Compound; Space group; Method; Remark; Theoretical E_g [eV]
Cr₃Sr₄O₉; P3; r2SCAN; -; 0.15
PrBa₂SbO₆; R3̄; HSE06; 4f levels left out; 5.71